Simulation summary

β-Ga2O3/β-Al0.75In0.25GaO3 on β-Al0.5In0.5GaO3(010) | a dielectric-dependent hybrid+SOC | conduction band discontinuity ΔE_c (positive if higher in β-Al0.75In0.25GaO3): 0.517 eV | computed energy gap of β-Ga2O3: 4.80 eV | computed energy gap of β-Al0.75In0.25GaO3: 5.34 eV